Relaxed structures from a DFT study of the ligand transfer F* + TiCl4 → Cl* + TiFCl3, which hands Cl to the added Zr atom (originally bonded to 6 F; already with 1 Cl in place of as many F) on β-ZrF4(100) with one added ZrF4 unit

They can include metastable forms and reference structures, such as a clean host or a free molecule. Learned potentials proposed many of the starting structures, and made any amorphous part.

A slab (Cl5F131TiZr33), relaxed in r2SCAN+rVV10 with the first 54 atoms held:
170
Lattice="12.5928 0 0 3.1541 12.1914 0 0 0 32.5" pbc="T T F"
F 8.293 0.229 6.013
F 3.203 1.425 6
F 3.574 6.325 6.014
F 11.076 7.521 6
F 10.513 4.226 6.604
F 6.764 6.041 6.618
F 5.794 10.322 6.604
F 14.638 12.137 6.618
F 1.495 4.386 6.896
F 9.369 10.482 6.896
F 5.878 0.895 7.079
F 13.751 6.991 7.079
F 4.005 3.724 7.285
F 11.879 9.819 7.285
Zr 4.113 1.719 7.613
Zr 2.83 5.574 7.57
Zr 11.987 7.815 7.613
Zr 10.704 11.67 7.57
F 10.845 2.102 8.087
F 6.126 8.197 8.088
F 8.74 5.354 8.188
F 4.021 11.45 8.188
F 11.486 5.972 8.32
F 6.767 12.068 8.32
F 4.787 5.819 8.4
F 12.66 11.915 8.4
Zr 11.532 0.152 8.48
Zr 10.416 4.125 8.471
Zr 6.812 6.248 8.48
Zr 5.697 10.221 8.471
F 7.436 0.999 9.049
F 2.662 2.151 9
F 2.717 7.094 9.049
F 10.536 8.247 9.001
F 0.376 1.393 9.327
F 5.309 2.244 9.284
F 8.855 3.015 9.265
F 12.305 3.808 9.312
F 6.688 4.335 9.289
F 8.249 7.488 9.327
F 13.182 8.34 9.285
F 4.135 9.111 9.265
F 7.586 9.904 9.312
F 14.561 10.431 9.289
F 2.225 4.56 9.396
F 10.1 10.656 9.396
F 10.72 0.757 10.428
Zr 7.088 2.545 10.386
Zr 1.327 2.974 10.4
F 10.132 5.055 10.414
F 6.001 6.853 10.428
Zr 2.369 8.641 10.386
Zr 9.201 9.069 10.4
F 5.413 11.15 10.414
F 14.07 7.051 11.44
F 9.71 7.295 11.446
F 11.009 9.425 11.43
F 6.19 0.981 11.453
F 1.837 1.192 11.455
F 8.64 1.626 11.484
F 3.092 3.354 11.496
F 5.614 3.495 11.55
F 8.036 4.029 11.467
F 3.92 7.739 11.512
F 3.317 10.143 11.474
F 8.665 10.743 11.524
F 12.29 2.456 11.567
F 13.402 4.64 11.56
F 7.553 8.555 11.557
F 13.514 9.574 11.563
Zr 9.381 5.386 12.331
F 7.487 6.169 12.306
F 12.227 0.098 12.362
Zr 10.607 1.468 12.366
F 10.303 3.486 12.366
Zr 5.889 7.555 12.366
F 5.579 9.589 12.41
Zr 4.669 11.485 12.352
F 5.082 5.701 12.803
F 11.39 5.685 12.784
F 6.673 11.806 12.766
F 13.001 11.781 12.754
F 10.588 11.326 12.977
Zr 12.162 9.926 13.129
F 4.62 1.794 13.195
Zr 4.301 3.808 13.18
F 2.683 5.176 13.188
Zr 13.398 5.993 13.173
F 12.463 7.887 13.181
Zr 8.694 12.089 13.164
F 9.355 6.744 13.927
F 2.221 7.41 13.896
F 10.473 9.017 13.905
F 1.495 0.616 13.992
F 9.287 1.802 13.967
F 2.615 2.808 13.995
F 6.261 3.64 14.036
F 8.66 4.339 14.014
F 7.12 7.896 14.031
F 8.356 10.18 13.994
F 6.903 1.221 14.056
F 11.802 1.853 14.091
F 13.058 4.051 14.065
F 4.637 7.934 14.054
F 14.012 9.745 14.137
F 3.897 10.399 14.074
F 11.903 10.883 15.033
F 4.864 0.192 15.139
Zr 0.972 2.3 15.143
Zr 7.842 2.763 15.15
F 4.173 4.478 15.126
F 12.806 6.291 15.134
Zr 8.863 8.404 15.085
Zr 3.089 8.795 15.142
F 10.681 7.581 15.888
F 9.626 3.157 16.129
F 3.54 6.939 16.147
F 8.243 0.978 16.248
F 2.634 1.426 16.221
F 1.9 3.838 16.244
F 14.034 8.2 16.22
F 7.291 9.202 16.171
F 9.716 9.972 16.205
F 0.216 0.659 16.258
F 6.08 2.302 16.262
F 7.464 4.363 16.437
F 8.27 6.911 16.386
F 15.078 10.406 16.424
F 12.165 3.044 16.51
F 4.676 9.201 16.504
Zr 4.533 1.18 17.047
F 12.119 9.368 16.995
Zr 11.18 11.204 16.967
Zr 3.342 5.102 17.073
Zr 12.36 7.233 17.063
F 5.395 5.474 17.21
F 11.502 5.404 17.296
F 6.788 11.482 17.263
F 6.262 0.007 17.401
F 4.05 3.159 17.426
F 14.044 5.965 17.396
F 13.113 11.8 17.474
Zr 6.188 9.665 17.947
Zr 15.161 11.782 17.913
Zr 10.71 3.468 17.991
Zr 7.324 5.806 17.988
F 6.186 7.613 18.048
F 9.198 4.895 18.214
F 4.442 11.112 18.208
F 10.764 7.663 18.385
F 11.778 1.484 18.494
F 8.19 9.489 18.539
F 9.338 2.296 18.62
F 13.246 7.883 18.79
F 10.736 10.473 18.757
F 4.412 1.098 18.92
F 3.402 5.196 18.944
F 8.353 7.126 19.181
F 6.736 4.782 19.443
F 14.556 10.872 19.467
F 11.619 3.971 19.567
F 5.899 9.662 19.8
Zr 9.715 8.68 19.93
Cl 3.151 8.148 20.122
F 11.757 8.887 20.473
Ti 13.608 8.252 20.732
Cl 8.988 10.449 21.282
Cl 13.239 6.294 21.541
Cl 9.722 7.12 21.681
Cl 13.814 9.577 22.446
